First-principles data

Formula; Symmetry; System; Functional; Remark; Result
AgAuCaMg; Cm; -; HSE06; -; computed band gap 0.00 eV
Br6GeK2Pb; R3; -; LDA; doubtful: it relaxed to a cell whose proportions differ from the given one's by over 8%; bulk modulus 26 GPa
Al2Pt3Sc; P4/mmm; -; OFR2; -; near-Fermi-level density of states (DOS, window half-width ≈ 0.2 eV) 0.405 states/eV per atom
SbSeBr; R3m; -; HSE06+D3(BJ); -; V/N 28.7 Å³/atom
S6Se2Sn3Ti; C2/m; lattice parameters set to HfSn3S6Se2 values; HSE06; -; computed direct band gap 1.086 eV
Co4TaW; Cmmm; -; r²SCAN; doubtful: it relaxed to a cell whose proportions differ from the given one's by over 8%; magnetic moment per atom 1.01 μB/atom
Cs2H6NaSc; Fm-3m; -; LDA; -; "elastic stiffness c44 21.45 GPa; Poisson's ratio νH in the Hill approximation 0.214; longitudinal sound velocity vl (polycrystalline) 3.690 km s⁻¹; isotropic aggregate VS 2.225 km s⁻¹; θD from the mean sound velocity 287.8 K"
TlAlPAs; P-4m2; -; PBEsol; without LO-TO splitting; top zone-centre optical mode 394 cm^-1